First-principles data

## bare α-Al2O3(0001), surface Al atom (bonded to 5 O; 0.7 Å below the adsorbate-free surface's top heavy atom) beside reacted AlEt3 (split into C2H5Al (on O) and 2 × C2H5 (on Al)), coverage 0.73 per nm²
r²SCAN+rVV10 results
remark: other products may be lower
Al-O bond length (min): 1.72 angstrom
d_max(Al–O): 2.11 angstrom